MnZnAl4Te8 (space group P1)
functional: DFT-PBEsol
largest spin moment on one atom: 4.090 μB